Crystal  Symmetry  Theory  Result
BaSrCu2  P-6m2  r2SCAN+rVV10  bulk modulus 22 GPa
YSc₅N₆  C2/m, no. 12  r2SCAN with spin–orbit coupling  r2SCAN gap with the coupling 0.37 eV
RhTaO₄  P2/c, no. 13  DFT-r2SCAN  electron mass (along [10−1]) 0.62 m_e; electron mass (along b) 0.93 m_e; electron mass (at 7° from [101]) 1.5 m_e
Co₂NiRh₅  I4/mmm, no. 139  DFT-r2SCAN  states at the Fermi level per eV per atom of its element (Co 3d) 0.70; states at the Fermi level per eV per atom of its element (Ni 3d) 0.81; states at the Fermi level per eV per atom of its element (Rh 4d) 0.82
CsLa2Ag3S5  Cmcm  r2SCAN+rVV10  distance to the next valence band 0.00 eV
ZnGaAl14  Amm2  DFT-r2SCAN  plasma frequency 9.62 eV; rms Fermi velocity 12.9 ×10⁵ m/s; resistivity times mean free path 7.15 ×10⁻¹⁶ Ω m²; lowest plasma frequency 9.31 eV; highest plasma frequency 9.99 eV; resistivity times mean free path along best axis 6.95 ×10⁻¹⁶ Ω m²
PtAsP  P21/c  DFT-HSE06  calculated band gap with spin-orbit coupling 0.00 eV
CsThMo₂O₈Cl  P2₁/c, no. 14  DFT-r2SCAN  energy above hull 0.0 meV/atom; cohesive energy 5.86 eV/atom; density 4.75 g/cm³; formation energy with spin-orbit coupling -2.641 eV/atom
ZrAuAl2  Cmcm  DFT-r2SCAN  absorption of a small sphere in water (400 to 700 nm) 13 μm²/μm³; absorption of a small sphere in water (700 to 1350 nm) 4.9 μm²/μm³
TiTaSbO₆  P1̄, no. 2  DFT-r2SCAN  elastic constant (C24) 32.7 GPa; elastic constant (C25) 1.4 GPa; elastic constant (C26) -4.8 GPa; elastic constant (C34) 33.0 GPa; elastic constant (C35) -1.0 GPa; elastic constant (C36) -4.5 GPa
CaZnPb  P6₃mc, no. 186  DFT-r2SCAN  absorption of a small sphere in water (400 to 700 nm) 9.1 μm²/μm³; absorption of a small sphere in water (700 to 1350 nm) 2.0 μm²/μm³
AuAlTe₂  I4̄2m, no. 121  DFT-HSE06  calculated band gap 1.93 eV